Calculated properties

With DFT (LDA), we obtain for D022 TaPd3 (space group I4/mmm) (at 20 GPa) a calculated bandgap of 0.00 eV.